Simulation summary

PET-MAD-S 1.6 (machine-learned potential) predicts that HfZrC2 (space group Imma) has an E_f of -1.09 eV per atom.
PET-OMAD-S+D3(BJ) (machine-learned potential) gives beryllium dichloride (BeCl2) (space group No. 225) an E_f of -0.52 eV per atom. As measured, BeCl2 (phase not stated) has a formation enthalpy of -118.5 kcal/mol (298 K).
GGA-PBEsol gives Zn2TeSe (space group No. 187) an E_f of -0.25 eV per atom.
GGA-PBE predicts that Cs2NaPb3I9 (space group No. 164) has an E_f of -1.03 eV per atom.
r²SCAN gives La2ScAl3O9 (space group No. 164) an E_f of -3.45 eV per atom.
GGA-PBEsol gives Cd5SeTe4 (space group No. 139) an E_f of -0.29 eV per atom.
PBE+U gives Fe3AlB6O15 (space group No. 146) an E_f of -2.54 eV per atom.
PET-OMat-S (machine-learned potential) gives LiScCo4Se8 (space group No. 216) an E_f of -0.54 eV per atom.